First-principles data

With PBEsol+DMFT, we obtain for trigonal Al3Co2Ni (P3m1) a largest lasting moment of a d shell in the paramagnet of 0.535 μB, a largest instantaneous moment of a d shell of 1.506 μB and a mass enhancement of the quasiparticles of 1.798.
With BEEF-vdW, we obtain for the (110) surface of Ta4Nb2C5 (C2/m) (13.5 Å film) (remark: doubtful: it includes the strain energy of another functional's geometry) a surface energy of 2.90 J/m2.
Calculations on the monoclinic P4W (001) surface (C2/c) (10.9 Å film) with r2SCAN+SOC yield a density of states within about 0.2 eV of the Fermi level of 0.324 states/eV per atom.
Calculations on monoclinic AlCo2MnSc2 (C2/m) with mBEEF (remark: doubtful: it includes the strain energy of another functional's geometry) yield an energy of mixing from Sc2Mn3Al and Sc2Co3Al in the R-3m structure of -117.2 meV/atom.
With DFT-r2SCAN, we obtain for neutral V_Zn (site 1 of 2) in monoclinic Cd2Hg3Te7Zn2 (Cm) (42-atom cell, from the pure elements) a formation energy of 2.37 eV.
With DFT-r2SCAN, we obtain for Heusler Co2MnSn (remark: doubtful: the average over energy may be far from the value at the Fermi level itself, and can even change the other way) a spin polarisation near the Fermi level of -1.81 %.
Calculations on neutral V_Pd (next to 3 La and 6 Sn) in trigonal LaPdSn (P31m) (27-atom cell, from the pure elements) with DFT-HSE06 (remark: doubtful: it includes the strain energy of another functional's geometry) yield a formation energy of 2.43 eV.
With DFT-PBEsol, we obtain for the orthorhombic MgRu6V5 (001) surface (Immm) (6.3 Å film) a surface energy of 3.02 J/m2.